freestanding (111)-oriented monoclinic HfO2 (P21/c) thin film with a thickness of 3 cation layers, without adsorbed species by r²SCAN+rVV10 (remark: not checked against measurements) -> surface stress along the cell's 7.26 Å edge (positive if tensile) 4.86 N/m, surface stress perpendicular to the cell's 7.26 Å edge (positive if tensile) 2.20 N/m, magnitude of the shear surface stress along the cell's 7.26 Å edge 1.36 N/m